r²SCAN+rVV10 with HSE06 band edges predicts that a film of cubic SrF2(111) on hexagonal CaAgAs(10-10) has a valence band step from CaAgAs to SrF2 of -6.50 eV.
r²SCAN+rVV10 with HSE06 band edges predicts that a film of tetragonal PbF4(001) on cubic SnF3(100) has a valence band step from SnF3 to PbF4 of -2.84 eV and a conduction band step from SnF3 to PbF4 of -3.05 eV.
r²SCAN+rVV10 with HSE06 band edges gives a film of cubic BaO(100) on monoclinic La2Si2O7(011) a valence band step from La2Si2O7 to BaO of 1.52 eV and a conduction band step from La2Si2O7 to BaO of -2.20 eV.
r²SCAN+rVV10 with HSE06 band edges predicts that a film of hexagonal AlN(11-20) on β-TeO3(01-12), coincidence cell 2 has a valence band step from TeO3 to AlN of 1.52 eV and a conduction band step from TeO3 to AlN of 4.02 eV.
r²SCAN+rVV10 with HSE06 band edges predicts that a film of cubic GaP(110) on tetragonal CuGaS2(110) has a valence band step from CuGaS2 to GaP of 0.274 eV and a conduction band step from CuGaS2 to GaP of 0.303 eV.
r²SCAN+rVV10 with HSE06 band edges predicts that a film of rhombohedral RbSmSe2(10-11) on cubic GaAs(110) (remark: 4f levels left out) has a valence band step from GaAs to RbSmSe2 of -0.120 eV and a conduction band step from GaAs to RbSmSe2 of 1.09 eV.
r²SCAN+rVV10 with HSE06 band edges gives a film of rhombohedral Ba3Nb2O8(01-15) on cubic CrN(100) a valence band step from CrN to Ba3Nb2O8 of -3.29 eV and a conduction band step from CrN to Ba3Nb2O8 of 1.28 eV.
r²SCAN+rVV10 with HSE06 band edges predicts that a film of TiO2(110) (P42/mnm) on hexagonal Si3N4(11-20) has a valence band step from Si3N4 to TiO2 of 0.511 eV and a conduction band step from Si3N4 to TiO2 of -1.91 eV.